{"formula": "MgZn2O3", "sg": "Cm", "xc": "DFT (PBEsol)", "energy relative to the Cmc21 ordering with 56% unlike pairs [meV per atom]": 1.435}